Within r2SCAN+rVV10, Sr4Bi3F17 [R-3] is found to have a density of 6.42 g/cm³, an energy above competing phases of -18 meV/atom and a cohesive energy of 4.77 eV/atom. Be5Sb2Te4 [C2221] was studied in r2SCAN+rVV10, where its density equals 5.04 g/cm³, its energy above competing phases equals 49 meV/atom and its cohesive energy equals 3.47 eV/atom. TiC [P63/mmc] was studied in r2SCAN, where its net magnetic moment equals 0.00 μB/atom. The (001) surface plane of monoclinic In2AuPdRh [P2/m] was studied in r2SCAN (remark: on the PdIn side of (001), next to In and Pd), where its energy of H2's fragments side by side in r2SCAN equals 0.28 eV. Within r2SCAN, the (121) surface plane of orthorhombic Pb2As2O7 (lead pyroarsenate) [Imma] is found to have a surface energy of 0.06 J/m2. tetragonal Sc4Se4S [I4/m] was studied in r2SCAN, where its bulk modulus equals 73 GPa. Pd6Ge5Sb [P21/m] was studied in r2SCAN, where its volume equals 16.9 Å³/atom. Within r2SCAN+rVV10, monoclinic Sn5Pt3Pb4O24 [P2] is found to have a density of 8.96 g/cm³, an energy above competing phases of 45 meV/atom and a cohesive energy of 4.54 eV/atom.